| Compound | Symmetry | Functional | Result |
|---|---|---|---|
| NaY2Hf4C2N5 | R-3m | r2SCAN | magnetic moment 0.00 μB/atom |
| BeB2S4 | Pc | r2SCAN | static dielectric constant 7.5 |